First-principles data

We ran optB88-vdW//rev-vdW-DF2 on the reaction CNH2* → CNH* + H* on Mo/Si-terminated tetragonal MoSi2(110) (remark: not checked against measurements) and found that its reaction energy (each species adsorbed separately) is 0.54 eV. We ran rev-vdW-DF2 on r²SCAN+rVV10 geometries on the reaction Si-CH3 + HBr → Si-Br + CH4 of one molecule with one Si-CH3 bond in Si₂₂C₂₂O₃₃H₆₆ supercell representing low-k OSG (SiCOH) with one terminal methyl per Si (one 1.84 Å bond taken as representative, with the attacked Si bonded to O at 1.63, 1.63, 1.63 Å and C at 1.84 Å and the leaving C bonded to 3 H and 1 Si at 111°, 111° and 111° to the bond) (remark: the same calculation in r2SCAN+rVV10 missed its lab check on reaction energies; the glass is a bond-switching model) and found that its reaction energy (from the free gas and the empty glass, with the by-product removed to the gas, negative if favourable) is -0.97 eV. We ran optB88-vdW//rev-vdW-DF2 on the surface reaction CH₃* → CH₂* + H* over η2-CuAl(001) (Al/Cu termination, b < c < a setting) (remark: not checked against measurements) and found that its reaction energy (each species adsorbed separately) is 0.37 eV. We ran rev-vdW-DF2//r²SCAN+rVV10 on the reaction SiH3(NiPr2) → SiH3* + NiPr2* (dissociative adsorption) on Si(100) p(2×2) with buckled dimers and no adsorbates (1.18 nm² surface cell) (remark: not checked against measurements; the path was followed in a higher electronic state) and found that its reaction energy (from the separated reactants to the product) is -2.00 eV. When the reaction B-O + HCl → B-Cl + H-O of one molecule with one B-O bond in borosilicate glass with four B to 15 Si (modelled as Si30B8O72) (at one 1.37 Å bond picked as typical, with the attacked B bonded to 3 O, and the leaving O to 1 B and 1 Si at an angle of 131° to the bond) is calculated with r²SCAN+rVV10 (remark: this method missed its lab check on reaction energies; the glass is a bond-switching model), the reaction energy (from the free gas and the empty glass, negative if favourable) is 0.49 eV. We ran rev-vdW-DF2 on the reaction EtCpH* → (EtCp)* + H* on Al/Ru-terminated RuAl(110) (EtCpH: 1-ethylcyclopentadiene) (remark: not checked against measurements) and found that its reaction energy (each species adsorbed separately) is -0.39 eV. When the reaction Al(iPr-amd)I* → AlI* + iPr-amd* on Al/Cu-terminated θ-CuAl2(101) (iPr-amd: N,N'-diisopropylacetamidinate) is calculated with RPBE//rev-vdW-DF2 (remark: this method puts whole depositions too far uphill), the reaction energy (each species adsorbed separately) is 0.25 eV. We ran RPBE//rev-vdW-DF2 on CH₂CCHC* → CH₂C* + CHC* on Al-terminated Ni₂Al₃(101̄1) (remark: not checked against measurements) and found that its reaction energy (each species adsorbed separately) is 0.19 eV. When the reaction B-O + H2S → B-SH + H-O of one molecule with one B-O bond in BPSG with an atomic ratio B:P:Si = 3:2:14 (modeled as Si₂₈B₆P₄O₇₅) (for one 1.37 Å B–O bond chosen for a low-energy transition state, attacked B bonded to 3 O, leaving O bonded to 1 B and 1 Si with a bond angle of 127°) is calculated with r²SCAN on r²SCAN+rVV10 geometries (remark: the same calculation in r2SCAN+rVV10 missed its lab check on reaction energies; the glass is a bond-switching model), the reaction energy (from the free gas and the empty glass, negative if favourable) is 0.69 eV. When the dissociation of adsorbed Al(CH₃)₃ into adsorbed Al(CH₃)₂ and CH₃ on the Al/Ni-terminated NiAl(110) surface bearing 2.4 acetylacetonate (acac) per nm² (1.64 nm² cell, acac: acetylacetonate) is calculated with optB88-vdW//rev-vdW-DF2 (remark: this method puts whole depositions too far uphill), the reaction energy (each species adsorbed separately) is -0.58 eV. We ran r²SCAN+rVV10 on the reaction Si-C + HCl → Si-Cl + H-C of one molecule with one Si-C bond in H-free a-SiO_xC_y with 9 at.% C (cell composition Si₄₂C₁₀O₆₄) (typical-bond average, N = 3) (remark: this method missed its lab check on reaction energies; the glass is a bond-switching model) and found that its reaction energy (from the free gas and the empty glass, negative if favourable) is 1.57 eV. We ran RPBE//rev-vdW-DF2 on HI* dissociation to H* and I* on the Co/Si-terminated CoSi₂(110) surface (remark: not checked against measurements) and found that its reaction energy (each species adsorbed separately) is -1.07 eV. When the reaction SiHCH2CHCH2* → CH2CHCH2* + SiH* on Ni/Si-terminated NiSi(010) (axes b < a < c) is calculated with optB88-vdW//rev-vdW-DF2 (remark: not checked against measurements), the reaction energy (each species adsorbed separately) is 0.08 eV. We ran optB88-vdW//rev-vdW-DF2 on CH₃OH* → CH₂OH* + H* on Ir(111) precovered with 7.8 CO/nm² (1.03 nm² surface supercell) (remark: not checked against measurements; the layer rearranges into a higher form than its reference, and a lower one may exist) and found that its reaction energy (each species adsorbed separately) is 0.10 eV. We ran rev-vdW-DF2 on the reaction RhCl(CO)* → RhCl* + CO* on Al/Rh-terminated RhAl(110) precovered with 4.0 Cl per nm² (1.01 nm² surface supercell) (remark: this method puts whole depositions too far uphill; the layer rearranges into a higher form than its reference, and a lower one may exist) and found that its reaction energy (each species adsorbed separately) is 0.63 eV. When the reaction H2* → 2 H* on Ru(0001) precovered with 6.9 CH3 per nm² (1.02 nm² cell) is calculated with optB88-vdW//rev-vdW-DF2 (remark: not checked against measurements), the reaction energy (each species adsorbed separately) is -0.26 eV.